Computed values

Sr2GeSi (space group Amm2, no. 38) was studied in r2SCAN, where its elastic constant (C11) equals 89.3 GPa, its elastic constant (C12) equals 25.6 GPa, its elastic constant (C13) equals 20.1 GPa, its elastic constant (C22) equals 90.1 GPa, its elastic constant (C23) equals 26.9 GPa and its elastic constant (C33) equals 77.0 GPa.
Within r2SCAN+rVV10, Ba2Mg2Sb2O (space group P63/mmc, no. 194) is found to have a nearest neighbours (Mg–O) of 1.96 Å, a nearest neighbours (Ba–O) of 2.76 Å, a nearest neighbours (Mg–Sb) of 2.87 Å and a nearest neighbours (Ba–Sb) of 3.55 Å.
Within r2SCAN, manganese gold selenide (MnAuSe4) (space group P2/m, no. 10) is found to have a shear modulus of 21.8 GPa, a Young's modulus of 54.4 GPa, a Poisson ratio of 0.25, a density of 6.75 g/cm³, a hydrostatic bulk modulus of 32.9 GPa and a universal anisotropy index of 1.3.
lithium protactinium neptunium telluride (Li4Pa3NpTe8) (space group R-3m, no. 166) was studied in r2SCAN+rVV10, where its formation energy equals -1.1 eV per atom.
Rb2ZnBr4 (space group Pnma) was studied in r2SCAN+rVV10, where its nearest neighbours (Zn–Br) equals 2.39 Å and its nearest neighbours (Rb–Br) equals 3.40 Å.
Within r2SCAN+U+rVV10, MnSb2F12 (space group P-1) is found to have an electron mass within layers of 0.78 m_e, an electron density of states mass of 0.75 m_e, an effective density of conduction states at 300 K of 1.6e+19 per cm³, a distance to the next conduction band of its spin of 0.94 eV, a hole mass of 28 m_e and a hole mass within layers of 19 m_e.
the Er-Zn-Tl compound ErZnTl (space group P63/mmc, no. 194) was studied in r2SCAN, where its interband ε2 (3 eV) equals 14 and its interband ε2 (5 eV) equals 7.6.
the La-Ga-Al compound La2Ga3Al5 (space group P-4m2, no. 115) was studied in r2SCAN (remark: metallic, and in good metals electrons carry most of the heat), where its bulk over shear modulus equals 2.54, its longitudinal sound speed equals 4.75 km/s, its transverse sound speed equals 2.42 km/s, its mean sound speed equals 2.71 km/s, its Debye temperature equals 293 K and its minimum lattice thermal conductivity equals 0.71 W/(m K).
Within HSE06, cobalt titanium selenide (CoTi4Se8) (space group C2/m, no. 12) is found to have a calculated band gap of 0.0 eV.
Within r2SCAN, the Ba-Al-Sn compound Ba3Al2Sn2 (space group Immm, no. 71) is found to have a mean Bader basin volume (Ba) of 32.5 Å³, a mean Bader basin volume (Al) of 25.7 Å³ and a mean Bader basin volume (Sn) of 51.9 Å³.
Within r2SCAN+rVV10 shifted to the HSE06 gap, cesium rubidium chloride (Cs4RbCl5) (space group Immm, no. 71) is found to have an onset of direct absorption at 1 per μm of 6.30 eV, a calculated onset above band gap of 0.06 eV, an onset of direct absorption at 10 per μm of 6.77 eV, a direct absorption at 589 nm of 0.00 per μm and an efficiency of an ideal solar cell 0.5 μm thick by direct absorption of 0.0 %.
potassium cadmium arsenide (KCd4As3) (space group R-3m, no. 166) was studied in r2SCAN+rVV10, where its states at the Fermi level per eV per atom of its element (Cd 4d) equals 0.001, its states at the Fermi level per eV per atom of its element (As 4s) equals 0.00 and its states at the Fermi level per eV per atom of its element (As 4p) equals 0.024.
VOI (space group Pmmn, no. 59) was studied in r2SCAN+U+rVV10, where its quadrupole coupling size (O) equals 0.985 MHz, its highest NQR line (O) equals 0.279 MHz, its field gradient Vzz (I) equals -21.3 ×10²¹ V/m², its field gradient's asymmetry (I) equals 0.22, its quadrupole coupling size (I) equals 355 MHz and its highest NQR line (I) equals 105 MHz.
the Sm-Cd-Ga compound SmCdGa (space group P-62m, no. 189) was studied in r2SCAN, where its shear modulus equals 49.5 GPa, its Young's modulus equals 121 GPa, its Poisson ratio equals 0.22, its density equals 8.04 g/cm³, its hydrostatic bulk modulus equals 71.7 GPa and its universal anisotropy index equals 0.21.
ZnGa2Te2S2 (space group C2, no. 5) was studied in r2SCAN+rVV10, where its band centre from the valence band top (filled shells, Te 5s) equals -10.95 eV, its electrons per atom (filled shells, Te 5p) equals 4.4, its band centre from the valence band top (filled shells, Te 5p) equals -2.47 eV, its electrons per atom (filled shells, S 3p) equals 4.7 and its band centre from the valence band top (filled shells, S 3p) equals -3.35 eV.
Within r2SCAN+rVV10, BaTeSe2 (space group C222) is found to have a reflectance (450 nm) of 32 %, a reflectance (550 nm) of 34 %, a reflectance (633 nm) of 36 % and a reflectance (650 nm) of 37 %.
Within r2SCAN, La3Rh7Ir2 (space group R-3m) is found to have a states at the Fermi level per eV per atom of its element (La 5d) of 0.34, a states at the Fermi level per eV per atom of its element (La 4f) of 0.066, a states at the Fermi level per eV per atom of its element (Rh 4d) of 0.97 and a states at the Fermi level per eV per atom of its element (Ir 5d) of 1.58.
rubidium cerium mercury selenide (RbCeHgSe3) (space group Cmcm, no. 63) was studied in r2SCAN+rVV10, where its formation energy equals -1.4 eV per atom.
Within r2SCAN, sodium gold fluoride (NaAuF6) (space group R-3, no. 148) is found to have a calculated band gap of 2.9 eV.
Within r2SCAN+rVV10, La5P4Se (space group Immm) is found to have a shear modulus of 47.2 GPa, a Young's modulus of 118 GPa, a Poisson ratio of 0.25, a density of 5.38 g/cm³, a hydrostatic bulk modulus of 78.4 GPa and a universal anisotropy index of 0.87.
Within HSE06, DyErCl6 (space group C2) (remark: 4f levels left out) is found to have a calculated band gap of 6.0 eV.
Within r2SCAN, Y6PtO12 (space group R-3) is found to have a plasma frequency of 0.38 eV, a rms Fermi velocity of 0.72 ×10⁵ m/s, a resistivity times mean free path of 263 ×10⁻¹⁶ Ω m², a lowest plasma frequency of 0.36 eV, a highest plasma frequency of 0.43 eV and a resistivity times mean free path along best axis of 232 ×10⁻¹⁶ Ω m².
Sr3Mn2CmO8 (space group Amm2, no. 38) was studied in r2SCAN+U, where its net moment equals 0.00 μB per formula unit and its spin polarisation at Fermi level equals 100 %.
When MnFe2O4 (Fd-3m) is measured, the saturation moment per atom is 0.714 μB (extrapolated to 0 K). spinel manganese ferrite (space group Fd-3m, no. 227) was studied in r2SCAN+U, where its net magnetic moment equals 0.7 μB per atom.
rhenium technetium nitride (ReTc2N) (space group P-6m2, no. 187) was studied in r2SCAN, where its mean Bader basin volume (Re) equals 14.9 Å³, its mean Bader basin volume (Tc) equals 12.4 Å³ and its mean Bader basin volume (N) equals 8.2 Å³.
Ni2O(SO4) (space group C2/m, no. 12) was studied in r2SCAN+U, where its mean Bader basin volume (Ni) equals 10.1 Å³, its mean Bader basin volume (S) equals 3.5 Å³ and its mean Bader basin volume (O) equals 14.3 Å³.
the V-Pd-Pt compound VPd5Pt4 (space group C2/m, no. 12) was studied in r2SCAN, where its sizes of spin moments (with spin-orbit coupling, V) equals 1.18 μB.
Na3Ni3IO8 (space group R-3m, no. 166) was studied in r2SCAN+U, where its mean electron effective mass equals 0.65 electron masses.
Within r2SCAN, AcGa3(BO3)4 (space group R32, no. 155) is found to have a mean Bader charge (Ga) of 2.09 e, a mean Bader charge (Ac) of 2.36 e, a mean Bader charge (B) of 2.42 e and a mean Bader charge (O) of -1.52 e.
Within r2SCAN, HgIr(PO4)2 (space group C2/m, no. 12) is found to have a spin polarisation of current of -100 %.
Within r2SCAN, BaY2O4 (barium yttrium oxide) (space group Pnma, no. 62) is found to have a mean Bader charge (Ba) of 1.51 e, a mean Bader charge (Y) of 2.19 e and a mean Bader charge (O) of -1.47 e.
Within r2SCAN, lithium magnesium protactinium selenide (Li2Mg3PaSe6) (space group C2/m, no. 12) is found to have an electron density of states mass of 6.3 m_e, an effective density of conduction states at 300 K of 3.9e+20 per cm³, a distance to the next conduction band of its spin of 0.00 eV, a hole density of states mass of 21 m_e, an effective density of valence states at 300 K of 2.4e+21 per cm³ and a distance to the next valence band of its spin of 1.60 eV.